Simulation summary

[HSE12s] Ti2ZnGe3 (space group Amm2), -1% biaxial strain in the (100) plane: volume = 15.3 Å³/atom